{"compound": "tetragonal SrAu2Ga2", "space_group": "P4/nmm", "method": "r2SCAN", "mean Bader basin volume (Sr) [Å³]": 18.9, "mean Bader basin volume (Au) [Å³]": 27.0, "mean Bader basin volume (Ga) [Å³]": 17.0}
{"compound": "tetragonal Yb3Ag2", "space_group": "P4/mbm", "method": "r2SCAN", "mean Bader basin volume (Yb) [Å³]": 22.2, "mean Bader basin volume (Ag) [Å³]": 33.1}
{"compound": "LaZn11Ga", "space_group": "C2/m", "method": "r2SCAN", "mean Bader basin volume (La) [Å³]": 21.9, "mean Bader basin volume (Zn) [Å³]": 15.3, "mean Bader basin volume (Ga) [Å³]": 16.9}
{"compound": "monoclinic BaFe2F7", "space_group": "P2_1/c", "method": "r²SCAN+U", "mean Bader basin volume (Ba) [Å³]": 23.5, "mean Bader basin volume (Fe) [Å³]": 8.4, "mean Bader basin volume (F) [Å³]": 13.7}
{"compound": "cubic ScZrNiCu", "space_group": "F-43m", "method": "r2SCAN", "mean Bader basin volume (Sc) [Å³]": 10.9, "mean Bader basin volume (Zr) [Å³]": 15.3, "mean Bader basin volume (Ni) [Å³]": 20.6, "mean Bader basin volume (Cu) [Å³]": 19.3}
{"compound": "tetragonal Y4CuAg3", "space_group": "P4/mmm", "method": "r2SCAN", "mean Bader basin volume (Y) [Å³]": 17.1, "mean Bader basin volume (Cu) [Å³]": 26.2, "mean Bader basin volume (Ag) [Å³]": 30.0}
{"compound": "Zr2CoNi", "space_group": "P21/m", "method": "r2SCAN", "mean Bader basin volume (Zr) [Å³]": 14.6, "mean Bader basin volume (Co) [Å³]": 18.2, "mean Bader basin volume (Ni) [Å³]": 18.0}
{"compound": "tetragonal NiFeN", "space_group": "P4/mmm", "method": "r2SCAN", "mean Bader basin volume (Ni) [Å³]": 11.5, "mean Bader basin volume (Fe) [Å³]": 9.0, "mean Bader basin volume (N) [Å³]": 8.7}
{"compound": "monoclinic CuFeSe4", "space_group": "P2/m", "method": "r2SCAN", "mean Bader basin volume (Cu) [Å³]": 12.2, "mean Bader basin volume (Fe) [Å³]": 11.4, "mean Bader basin volume (Se) [Å³]": 23.4}
{"compound": "monoclinic NaLi2Bi3S6", "space_group": "C2/m", "method": "r2SCAN", "mean Bader basin volume (Na) [Å³]": 9.0, "mean Bader basin volume (Li) [Å³]": 4.2, "mean Bader basin volume (Bi) [Å³]": 21.5, "mean Bader basin volume (S) [Å³]": 31.1}
{"compound": "monoclinic C6H5BF2O2", "space_group": "P2_1/c", "method": "r²SCAN+rVV10", "mean Bader basin volume (C) [Å³]": 10.2, "mean Bader basin volume (H) [Å³]": 4.1, "mean Bader basin volume (B) [Å³]": 2.1, "mean Bader basin volume (O) [Å³]": 18.9, "mean Bader basin volume (F) [Å³]": 14.8}
{"compound": "tetragonal ZnGa8Al2", "space_group": "P4/mmm", "method": "r2SCAN", "mean Bader basin volume (Zn) [Å³]": 15.1, "mean Bader basin volume (Ga) [Å³]": 18.9, "mean Bader basin volume (Al) [Å³]": 14.1}